{"formula": "HgZnSeTe", "sg": "P-4m2", "xc": "PET-OMat-S (machine-learned potential)", "heat of formation [eV per atom]": -0.36}
{"formula": "K₂SI₃Br₃", "sg": "Fmm2", "case": "under biaxial strain of +0.8% in the (001) plane", "xc": "r²SCAN", "electron effective mass m* [m_0]": 0.28}
{"formula": "SnSiAs₂", "sg": "I4̄2d", "xc": "GGA-PBEsol", "heat of formation [eV per atom]": 0.10}
{"formula": "YPtMn", "sg": "Pmma", "xc": "PET-OMat-S (machine-learned potential)", "remark": "not the ground state; doubtful: it relaxed to a cell whose proportions differ from the given one's by over 8%", "Hill shear modulus [GPa]": 29.79, "Hill-averaged Young's modulus [GPa]": 77.89, "isotropic Poisson ratio (VRH)": 0.307, "longitudinal sound speed in the polycrystalline material [km s⁻¹]": 3.414, "transverse wave speed c_T in a polycrystalline solid [km s⁻¹]": 1.801, "elastic-constant Debye temperature T_D [K]": 219.3}
{"formula": "AgCuS₂", "sg": "P2₁/c", "xc": "LAK", "mean density of states in a window of roughly ±0.2 eV centred on E_F [states/eV per atom]": 0.371}
{"formula": "AgSnSb", "sg": "P3m1", "xc": "vdW-DF-C09", "remark": "doubtful: it relaxed to a cell whose proportions differ from the given one's by over 8%", "mean density of states in a window of roughly ±0.2 eV centred on E_F [states/eV per atom]": 0.505, "average electron speed at the Fermi level [10⁵ m/s]": 9.032}
{"formula": "Ag₅Cu₄", "sg": "I4/mmm", "xc": "EAM (force field)", "lowest Γ-point phonon frequency excluding acoustic modes (imaginary reported as negative) [cm^-1]": 47.02}
{"formula": "MgNbVO₆", "sg": "Cm", "xc": "GGA-PBEsol", "heat of formation [eV per atom]": -2.64}
{"formula": "Au2CuPbTe4", "sg": "I-42m", "xc": "HSE", "lowest Γ-point phonon frequency excluding acoustic modes (imaginary reported as negative) [cm^-1]": 36.39}
{"formula": "Al5P2AsSb2", "sg": "Imm2", "xc": "GGA-PBEsol", "calculated band-gap energy [eV]": 0.78}
{"formula": "TlNiAlF6", "sg": "P312", "case": "+1.2% biaxial strain in the (0001) plane", "xc": "MACE-MPA-0 (machine-learned potential)", "atomic volume [Å³ per atom]": 16.4}
{"formula": "SmFeGe", "sg": "P4/nmm", "xc": "PBEsol+DMFT", "largest persistent d-electron local moment in the paramagnet [Bohr magnetons]": 0.476, "max. instantaneous d moment [Bohr magnetons]": 1.825, "quasiparticle mass enhancement": 1.403}